| crystal | space group | system | method | remark | result | experiment |
|---|---|---|---|---|---|---|
| Cr6FeCoB4 | Amm2, #38 | - | DFT-PBEsol | - | formation energy -0.41 eV/atom | - |
| SrCrF5 | C2/c, #15 | point defect Cl_F (site 3 of 3), 1/20 substitution | DFT-PBEsol | - | net spin moment of the cell 12 μB; largest spin moment on one atom 2.467 μB | - |
| Ba2SrSn2Sb4 | C2/m, #12 | point defect Ge_Sb (7-fold site), 1/16 substitution | PET-OMat-S (machine-learned potential) | - | substitution energy 0.29 eV | - |
| (010) MgHg2Te3 surface | Imm2, #44 | 13.8 Å thick | HLE16 | - | ionization energy 6.77 eV | - |
| Al8As3Sb5 | Pm, #6 | point defect V_Al⁰ (site 4 of 6), 64-atom host supercell | DFT-r2SCAN | doubtful: the moment doesn't fit the electron count, so bands are partly filled on this k-mesh | calculated widest gap near the Fermi level 0.708 eV; calculated gap between filled and empty levels 0.000 eV | - |
| (11-20) copper indium disulfide surface | R3m, #160 | 3.9 Å thick | N12-SX | - | electron affinity 3.42 eV | CuInS2 (chalcopyrite, I-42d): electron affinity = 4.04 eV |
| Ag8As | I4/mmm, #139 | - | MGGAC | - | density of states within about 0.4 eV of the Fermi level 0.286 states/eV per atom | - |
| BaSrZr2As4O16 | C2/m | - | DFT-PBEsol | - | volume 15.6 Å³/atom | - |
| (11-20) Cd4ZnSeTe4 surface | R3m, #160 | 8.9 Å thick | DFT (LDA) | - | electron affinity 4.14 eV | - |
| CBiO3 | R-3m, #166 | two-dimensional crystal, 2-layer-thick film | rev-vdW-DF2 | - | ionization energy 5.54 eV | - |
| TaPd6Zn | P4/mmm, #123 | point defect V_Zn⁰, 32-atom host supercell | DFT-PBEsol | - | density of states within about 0.4 eV of the Fermi level 0.637 states/eV per atom | - |
| MnFe2Al3 | - | thin film exposing the (101) face, approx. thickness: 8 Å, orientation: {310} (parent cubic basis), substitution: In for outermost Al | DFT-HSE06 | - | density of states within about 0.2 eV of the Fermi level 0.261 states/eV per atom; spin polarisation near the Fermi level 3.04 %; largest spin moment on one atom 3.820 μB | - |
| Ca3Pt2Rh2Ge4 | Immm | neutral Rh-on-Ge antisite (3-fold site), 33-atom cell | MVS | - | density of states within about 0.4 eV of the Fermi level 0.400 states/eV per atom | - |
| Ru5Rh3Co4 | P3m1, #156 | - | WC | - | density of states within about 0.4 eV of the Fermi level 1.086 states/eV per atom; spin polarisation near the Fermi level -8.82 %; largest spin moment on one atom 1.688 μB | - |
| TiMo11 | Cmmm, #65 | - | MACE-MPA-0 (machine-learned potential) | - | shear modulus (Hill average) 106.0 GPa; Young's modulus (Hill average) 283.8 GPa; Poisson's ratio (Hill average) 0.339; longitudinal speed of sound in a polycrystal 6.691 km/s; transverse speed of sound in a polycrystal 3.301 km/s; elastic Debye temperature 440.6 K | - |
| ScZrTi2P2 | I4mm | (100) surface, 3.7 Å film | DFT-PBEsol | - | surface energy 2.10 J/m2 | - |
| SrVSi2O7 | P21/m, #11 | - | PBEsol+DMFT | - | largest lasting moment of a d shell in the paramagnet 1.043 μB; largest instantaneous moment of a d shell 1.599 μB | - |
| Ba4Sr4Ca5 | I4/m | (100) surface, 7.4 Å film | r2SCAN+D3(BJ) | - | density of states within about 0.2 eV of the Fermi level 1.406 states/eV per atom | - |
| HfVGe | P4/nmm, #129 | - | r2SCAN+SOC | - | volume 16.4 Å³/atom | - |
| (110) pyrite-type platinic oxide surface | - | 10.4 Å thick | DFT-HSE06 | - | electron affinity 5.94 eV | - |
| (0001) lanthanum yttriate surface | R-3, #148 | 10.2 Å thick | DFT-HSE06 | - | calculated band gap 2.84 eV | - |
| (11-20) MoNi2Si3 surface | R3m, #160 | 5.6 Å thick | DFT-r2SCAN | - | surface energy 1.96 J/m2 | - |
| Ca3GaN | Pm-3m, #221 | point defect O_N, 1/7 substitution | DFT-r2SCAN | doubtful: the average over energy may be far from the value at the Fermi level itself, and can even change the other way | density of states within about 0.4 eV of the Fermi level 0.620 states/eV per atom | - |
| (100) K3InBr4 surface | I4/mmm, #139 | 6.5 Å thick | DFT-HSE06 | - | surface energy 0.09 J/m2 | - |